Calculated properties

Crystal  Space group  System  Functional  Electrons' conductivity mass on HSE06's bands [mₑ]
tetragonal AlGaSb2  I-42d, no. 122  carriers: electrons  a thermal average over PBEsol's bands (fitted to HSE06's, with spin-orbit coupling)  0.193